- tetragonal Y3Si2 (P4/mbm, #127): r2SCAN meta-GGA density of states within about 0.2 eV of the Fermi energy 0.810 states/eV per atom
- trigonal Ta2MoSe4Te2 (P3m1, #156), uniaxially strained by -1.2% along [11-20]: r2SCAN+rVV10 (remark: without LO-TO splitting) highest Γ-point phonon frequency 294 cm⁻¹
- monoclinic V2Pd8NiRu (C2/m, #12), uniaxially strained by +0.8% along [010]: DFT (PBEsol) atomic volume 13.8 Å3/atom
- cubic HfScZn2 (Fm-3m, #225), with the lattice vectors of HfTiZn2: WC density of states within about 0.2 eV of the Fermi energy 0.889 states/eV per atom, average band velocity magnitude at EF 2.573 10⁵ m/s
- rhombohedral KSnP (R3m, #160): DFT (PBEsol) me* 0.31 mₑ
- orthorhombic IrPtCuAl (Pmmm, #47): r2SCAN meta-GGA (remark: without LO-TO splitting) highest Γ-point phonon frequency 298 cm⁻¹
- tetragonal Ca2IrZnC (P4/mmm, #123): HSEsol density of states within about 0.2 eV of the Fermi energy 0.313 states/eV per atom
- orthorhombic ZnAlNO (Pmc2_1, #26): DD-RSH-CAM computed minimum vertical band gap 5.000 eV